Calculated properties

- rearranged form of amorphous Al2O3 with F, one impact of a neutral 15 eV Ar atom, incident along the normal, aimed at a point 0.1 Å from the highest Al atom, on a line that passes 0.84 Å from F 1.3 Å above the top and 0.10 Å from Al at the top, slab at 0 K, depths below the host's highest atom, negative above it: r2SCAN molecular dynamics (remark: one trajectory, not a mean; a learned potential made the glass) gain in potential energy (at 267.2 fs) 6.04 eV
- gallium monoarsenide [No. 216], As-core undissociated 60° dislocation with Zn on the Ga site,, Burgers vector 1/2⟨110⟩, line along ⟨110⟩, glide plane (111), core structure: glide set, with a 5/7 ring and a single period, one defect per 16.0 Å of line: r2SCAN meta-GGA distance from Zn to its nearest atom (at the core, charge -1) 2.46 Å, Löwdin charge of Zn (at the core, charge -1) 1.22 e, distance of its best site from the core's centre (charge -1) 3.8 Å, excess Voronoi volume of its best site in the clean core (charge -1) 10.9 %
- α-cristobalite SiO2(101) surface with 4.9 single silanol groups/nm², reaction O-SiH2Me* + NH3 → O-SiHMe(NH2)* + H2 (co-reactant's ligand exchange; following O-H* + SiH3Me → O-SiH2Me* + H2; the grafted Si is bonded to one O of the surface), cell area 1.63 nm²: transition-state theory on rev-vdW-DF2//r2SCAN+rVV10 (remark: r2SCAN+rVV10 missed its lab check on barriers; a higher saddle may lie on the way) log10 of the rate constant of crossing the barrier in s⁻¹ (from the adsorbed state, 300 °C) -0.2, log10 of the rate constant of crossing the barrier in s⁻¹ (from the adsorbed state, 400 °C) 1.4
- a-InGaZnO4 with OH coverage of 6.9 nm⁻², surface O atom (bonded to Ga and In, and to Sn of the adsorbate; 0.3 Å below the adsorbate-free surface's top heavy atom) beside the adsorbed product of the step O-Sn(NMe2)3* + H2O → O-Sn(NMe2)2(OH)* + HNMe2 (earlier: Sn(NMe2)4 binds at O-H and loses NMe2 as HNMe2), adsorbed at a surface density of 0.86 × 10¹⁴ per cm²: HSE06 ΔSCF on r2SCAN+rVV10 geometries (remark: its lab check passed, but had no case like this; one small patch, and a learned potential made the glass; the surface is metastable, as it has a lower form; the product may have lower forms) core-level O 1s binding energy (from the vacuum level of the adsorbate-free surface, calibrated to one measured line) 534.91 eV, core-level O 1s binding-energy shift (relative to the substrate's own line) 0.37 eV